Simulation summary

We ran r²SCAN+rVV10 on pseudomorphic Mg/c-TaN(100) with a clean substrate surface and found that its biaxial misfit strain (positive if stretched) (against fcc (100) at the same volume per atom) is -2.1 %. We ran r²SCAN+rVV10 on a parallel bilayer of InSe with its upper layer shifted 1/6 of the cell's long diagonal from AbbA AbbA stacking (under a vertical pressure of 4 GPa, sites lettered from the bottom, anions in capitals, AbbA BccB is at 1/3) (remark: not checked against measurements) and found that its energy (enthalpy) relative to AbbA BccB stacking is 182.52 meV per unit cell, its interlayer spacing between the facing atomic planes is 2.965 Å and its electrostatic potential step (vacuum above minus below) is 4.6 mV. We ran CCSD(T)//ωB97X-D3(BJ) on the gas-phase dipolar dissociation e⁻ + SiCl2(AsH3) → SiCl2⁻ + AsH3⁺ + e⁻ (remark: not checked against measurements) and found that its thermochemical threshold energy at 0 K is 8.66 eV. We ran PBEsol on rescaled r²SCAN geometries on a freestanding 0.34-nm-thick (110)-oriented thin film of AlPt [#198] (6 atomic planes, both surfaces ending in Al 0.65 Å above the adjacent Al/Pt plane as cut, [1-10] transport direction, at 300 K) (remark: not checked against measurements) and found that its ballistic conductance per width is 2.36 G₀/nm, its ballistic conductance per cross-sectional area is 0.530 ×10¹⁵ S/m², its ratio to the bulk's ballistic conductance per area is 2.62 and its ratio to the bulk's conductivity (at the same constant relaxation time) is 2.04. When InAs [#216] (under [100] uniaxial tensile stress) is calculated with r2SCAN meta-GGA, the volume change (at 15% tensile strain) is 5.5 %, the volume change (at 17.5% tensile strain) is 6.7 %, the volume change (at 20% tensile strain) is 8.0 %, the volume change (at 22.5% tensile strain) is 9.3 %, the volume change (at 25% tensile strain) is 10.4 % and the volume change (at 27.5% tensile strain) is 11.5 %. When the reaction APTES → C9H22NO3Si* + H* (by N-H scission; APTES = (3-aminopropyl)triethoxysilane) on amorphous Al2O3 surface bearing 7.2 OH groups per nm² (in-plane cell area 1.11 nm²) is calculated with r²SCAN+rVV10 (remark: one patch of a glass that a learned potential made; the slab has a lower form), the length of the new H-O bond in the product is 0.98 Å and the length of the new N-Al bond in the product is 1.80 Å. When the reaction [C2H3O2]* + Hf(MeCp)2Me2 → Me* + [C2H3O2]Hf(MeCp)2Me* (Hf(MeCp)2Me2 = dimethylbis(methylcyclopentadienyl)hafnium) at a full inhibitor layer of acetic acid (bound by AcOH + OH* → C2H3O2* + H2O; 6.7 per nm²) on amorphous HfO2 surface bearing 6.7 OH groups per nm² (1.19 nm² slab cell, gas phase at 10 Pa) is calculated with transition-state theory on r²SCAN+rVV10 (remark: not checked against measurements; from a constrained structure, not a true saddle; one patch of a glass that a learned potential made; other bonds change too; the product can fall back, so it assumes a further step that takes 1 s; with estimated vibrations), the log10 of the net rate per site in s⁻¹, ignoring competing reactions (150 °C) is -27.3, the log10 of the net rate per site in s⁻¹, ignoring competing reactions (250 °C) is -25.2 and the log10 of the net rate per site in s⁻¹, ignoring competing reactions (350 °C) is -23.8. We ran RPBE//rev-vdW-DF2 on the reaction MoF2* + H* → MoF* + HF* on Si-terminated Mo3Si(110) (remark: this method puts whole depositions too far uphill) and found that its reaction energy (each species adsorbed separately) is 0.39 eV. We ran HSE06 hybrid DFT on substitutional S next to C in an interstitial position (S_Si–C_i) in diamond cubic Si (charge +1, spin 1/2, about Cs symmetry, nucleus: Si with 1 C at 1.89 Å and 3 Si at 2.34 to 2.43 Å, 1.89 Å from the atom with the most spin) (remark: the isotropic part lacks core polarization) and found that its isotropic ²⁹Si hyperfine coupling a is 33.4 MHz and its axial ²⁹Si hyperfine coupling b (A∥ = a + 2b) is 0.99 MHz. We ran PBE0-D3(BJ) on the gas-phase reaction CF2Cl2 → CF2Cl + Cl and found that its bond dissociation enthalpy at 298 K is 329.3 kJ/mol and its reaction entropy at 298 K and 1 bar is 150 J/(mol K). When Ge [Fd-3m] (in compression along [111], other stresses relaxed) is calculated with r2SCAN meta-GGA, the strain energy (at 0.8% compressive strain) is 0.7 meV/atom, the strain energy (at 2% compressive strain) is 4.3 meV/atom, the strain energy (at 4% compressive strain) is 17.9 meV/atom, the strain energy (at 6% compressive strain) is 41.0 meV/atom, the strain energy (at 8% compressive strain) is 73.4 meV/atom and the strain energy (at 10% compressive strain) is 115.2 meV/atom. When surface decomposition of SiCl2F2* to SiCl2F* + F* on the Si termination of TaSi2(10-12) is calculated with harmonic transition-state theory on r²SCAN+rVV10//rev-vdW-DF2 (remark: the same calculation in rev-vdW-DF2 missed its lab check on barriers; the saddle is mainly another motion than the bond's breaking), the log10 of the forward rate constant in s⁻¹ (200 °C) is 4.3, the log10 of the forward rate constant in s⁻¹ (300 °C) is 5.6, the log10 of the forward rate constant in s⁻¹ (400 °C) is 6.5, the log10 of the backward rate constant in s⁻¹ (300 °C, per site at unit coverages) is 3.2 and the log10 of the reaction probability per collision from the gas (300 °C) is -7.8. When NbRuP [Pnma] (r2SCAN structure, axes b < a < c) is calculated with PBEsol + Boltzmann transport with a constant relaxation time (remark: the same calculation in r2SCAN missed its lab check on Hall coefficients for a constant mean free path; so anisotropic that a polycrystal's value can lie far from the mean), the ordinary weak-field Hall coefficient at 295 K (negative if electron-like) (field along a) is -0.344 ×10⁻¹⁰ m³/C, the ordinary weak-field Hall coefficient at 295 K (negative if electron-like) (field along b) is -11.3 ×10⁻¹⁰ m³/C, the ordinary weak-field Hall coefficient at 295 K (negative if electron-like) (field along c) is -12.8 ×10⁻¹⁰ m³/C and the ordinary weak-field Hall coefficient at 295 K (negative if electron-like) (averaged over directions) is -8.12 ×10⁻¹⁰ m³/C. We ran PBE0-D3(BJ)//ωB97X-D3(BJ) on the gas-phase dissociative electron attachment e⁻ + Mo(NtBu)2H → Mo(NtBu)H⁻ + NtBu (remark: not checked against measurements; a ground state's spin is unsure) and found that its thermochemical threshold energy at 0 K is 4.00 eV. We ran LAK on r²SCAN geometries on an O atom (bonded to 3 Ga; 3.31 Å from the defect) (the higher in coupling of 2 such) at an O vacancy holding one H (charge -1; as H on metal; the missing O was bonded to 3 Ga; nearest metals Ga at 1.7 Å, Ga at 1.9 Å, Ga at 2.3 Å, Ga at 3.4 Å and Ga at 3.6 Å) in Ga2O3 in the amorphous state (remark: such values missed their lab check; a learned potential made the glass; metals trap two of the electrons, and in HSE06 such forms are almost never as stable as charge +1) and found that its quadrupole coupling C_Q of ¹⁷O is 6.05 MHz. When adsorbed Al(CH3)2F on Mo(321) is calculated with rev-vdW-DF2, the shortest bond from adsorbate Al to surface Mo is 2.70 Å, the shortest bond from adsorbate C to surface Mo is 2.29 Å, the shortest bond from adsorbate F to surface Mo is 2.22 Å, the longest Al-C bond length within the adsorbate is 2.21 Å and the Al-F bond length within the adsorbate is 1.84 Å. When HCl on Si-terminated RhSi(011) in the MnP structure, indexed with b < a < c is calculated with rev-vdW-DF2, the zero-point energy change on adsorption is 0.01 eV, the net Bader charge on the adsorbate is -0.10 e, the work function change on adsorption (one adsorbate per 1.58 nm²) is 0.22 eV and the highest harmonic wavenumber of the adsorbate is 2194 cm-1. When Ti in place of one Ni atom 1.6 Å below the Ni/Si-terminated NiSi(010) surface (axes b < a < c) is calculated with r²SCAN+rVV10 on rescaled rev-vdW-DF2 geometries (remark: the same calculation in rev-vdW-DF2 missed its lab check on pure metals; a host atom moved far off its site), the substitution energy (Ti taken from solid Ti, Ni returned to ferromagnetic solid Ni) is 0.47 eV and the segregation energy (from the like site 5.0 Å deep, negative if this site is favored) is -1.04 eV. When an In atom (neighbours O at 2.03, 2.08, 2.09 and 2.11 Å; nearest metal Zn at 2.98 Å; 2.65 Å from the defect) at interstitial H (charge 0; as H on metal; nearest metals Zn at 1.7 Å, Zn at 1.9 Å, In at 2.1 Å, In at 2.7 Å and Zn at 3.1 Å) in amorphous oxide of In and Zn in the atomic ratio 1:3 is calculated with HSE06 on r²SCAN geometries (remark: a learned potential made the glass; the structure isn't a minimum in HSE06; this form is never the stable one in HSE06), the net s spin on the atom (in its PAW sphere) is -0.002 electrons, the net p spin on the atom (in its PAW sphere) is -0.003 electrons and the net d spin on the atom (in its PAW sphere) is -0.001 electrons. When the reaction Ta((CH3)3CNH)(NH2)* → Ta(NH2)* + (CH3)3CNH* on N-terminated ε-TaN(10-11) is calculated with harmonic transition-state theory on RPBE//rev-vdW-DF2, the log10 of the forward rate constant in s⁻¹ (200 °C) is 6.2, the log10 of the forward rate constant in s⁻¹ (300 °C) is 7.5, the log10 of the forward rate constant in s⁻¹ (400 °C) is 8.3 and the log10 of the backward rate constant in s⁻¹ (300 °C, per site at unit coverages) is 8.5. We ran rev-vdW-DF2 on Ru–(cyclic CCHCHCHCHCH) fragment on the Ru(10-15) surface and found that its shortest bond from adsorbate Ru to surface Ru is 2.47 Å, its shortest bond from adsorbate C to surface Ru is 2.15 Å, its Ru-C bond length within the adsorbate is 2.08 Å and its longest C-C bond length within the adsorbate is 1.45 Å. We ran scalar-relativistic r²SCAN on the phosphorus–chromium neutral-atom pair in isolation (projectile: P, target: Cr at rest, energy: lab frame, scattering: classical, potential: repulsive part, state: lowest found) (remark: not checked against measurements) and found that its nuclear stopping cross section (at 160 eV) is 228 eV Å², its nuclear stopping cross section (at 479 eV) is 410 eV Å², its nuclear stopping cross section (at 1596 eV) is 646 eV Å² and its nuclear stopping cross section (at 4787 eV) is 870 eV Å². We ran rev-vdW-DF2//r²SCAN+rVV10 on the reaction O-H* + HfCp2Cl2 → O-Hf(C5H5)2Cl* + HCl (HfCp2Cl2 = dichlorobis(cyclopentadienyl)hafnium) on amorphous SiO2 with 4.1 OH per nm² (1.45 nm² cell) (remark: r2SCAN+rVV10 missed its lab check on barriers; a lower path may exist; one patch of a glass that a learned potential made; the slab has a lower form) and found that its transition-state energy (relative to the separated reactants) is -0.29 eV. We ran TASK on a single germanium vacancy near the boundary between SiO2 and (001) Si0.75Ge0.25 pseudomorphically strained to silicon (z = 7.7 Å into Si0.75Ge0.25, with z = 0 at interface 1, site surrounded by 1 Ge and 3 Si nearest neighbours) (remark: one site in one model; not converged with the cell's size; the same calculation in HSE06 missed its lab check) and found that its transition level above valence band of Si0.75Ge0.25 (0/-1) is 0.19 eV and its transition level above valence band of Si0.75Ge0.25 (-1/-2) is 0.49 eV. We ran B2GP-PLYP-D3(BJ)//ωB97X-D3(BJ) on the gas-phase dissociative ionization e⁻ + WO(NMe2)2 → WO(NMe2)⁺ + NMe2 + 2 e⁻ (remark: not checked against measurements; a ground state's spin is unsure) and found that its thermochemical threshold energy at 0 K is 11.42 eV. We ran PBE0-D3(BJ)//ωB97X-D3(BJ) on the gas-phase dissociative electron attachment e⁻ + IrCp(CO)(py) → Ir(CO)(py)⁻ + Cp (py: pyridine) (remark: not checked against measurements; a ground state's spin is unsure) and found that its thermochemical threshold energy at 0 K is 2.18 eV. We ran HSE06 on r²SCAN geometries on an O atom (neighbours Zn at 1.93 Å (which has 3 O), Zn at 1.94 Å (4 O), Zn at 2.04 Å (4 O), Zn at 2.10 Å (4 O); 2.91 Å from the defect) at an O vacancy (charge +1; the missing O was bonded to 4 Zn; nearest metals Zn at 1.5 Å, Zn at 2.0 Å, Zn at 2.0 Å, Zn at 2.9 Å and Zn at 3.5 Å) in amorphous oxide of Ga and Zn in the atomic ratio 1:5 (remark: a learned potential made the glass; this form is never the stable one in HSE06) and found that its net s spin on the atom (in its PAW sphere) is 0.004 electrons and its net p spin on the atom (in its PAW sphere) is 0.047 electrons. We ran r²SCAN+rVV10 on a C atom (bonded to N and 2 C; C-N 1.35 Å, C-C 1.39 to 1.41 Å) of intact adsorbed benzotriazole on Ir(111)-(2×2)-O (θ = 1/4, fcc sites) (at a coverage of 0.98/nm²) and found that its height above the adsorbate-free surface's top heavy atom is 3.0 Å. We ran scalar-relativistic Hartree-Fock on the silicon–sulfur neutral-atom pair in isolation (state: lowest found, energy reference: free atoms) (remark: not checked against measurements) and found that its interaction energy (1.5 Å apart) is 1.897 eV and its interaction energy (1.6 Å apart) is -1.113 eV. We ran PW6B95-D3(BJ)//ωB97X-D3(BJ) on the metathesis reaction ZrCl4 + Zn(C2H5)2 → Zr(C2H5)Cl3 + Zn(C2H5)Cl in the gas phase (remark: not checked against measurements; the saddle lies below the separated products) and found that its activation enthalpy at 298 K (from separated reactants, singlet path) is -24.5 kJ/mol. When a regular Si-O bond near the interface of nitrided SiO2 on 4H-SiC(11-20) (0.7 Å into the amorphous SiO2 from interface 1, total charge 0, reaction: Si-O + H2O → Si-OH + H-O) is calculated with RPBE (remark: one path at one site in one model; may include a change elsewhere in the stack; not checked against measurements), the energy of the initial state relative to the neutral site alone and H2O in the gas is 1.57 eV, the energy of the transition state relative to the neutral site alone and H2O in the gas is 2.58 eV and the energy of the final state relative to the neutral site alone and H2O in the gas is 2.30 eV. When Cr diffusion along the Σ9 (221)[1-10] symmetric tilt grain boundary in fcc Au is calculated with r2SCAN meta-GGA (remark: this method missed its lab check), the activation energy including any defect formation (along [1-10]) is 0.98 eV and the activation energy including any defect formation (along [11-4]) is 1.01 eV.